First-principles data

According to rev-vdW-DF2//r2SCAN+rVV10, the reaction Mg (adatom) + Ga (top layer) → Mg (top layer) + Ga (adatom) (incorporation of an adatom) on clean GaN(11-20) (1.14 nm² cell) (remark: not checked against measurements) has an incorporation energy (negative if favourable) of -0.80 eV.